Calculated properties

AlGa₄Ir in I4/mcm, #140, under biaxial strain of -1.2% in the (001) plane / PET-MAD-S 1.6 (machine-learned potential) / mean atomic volume 16.2 Å^3/atom
IrTi₂Si₂ in P4/mbm, #127 / GGA-PBEsol / minimum optical phonon frequency ω_min at the Γ point (imaginary modes negative) 82.61 cm^-1
Ga₂Zn₃Se₆ in R3, #146 / r2SCAN meta-GGA / mean atomic volume 23.9 Å^3/atom
Mg₃Hg₂Te₅ in R3m, #160 / HSE06 hybrid DFT / mean atomic volume 34.4 Å^3/atom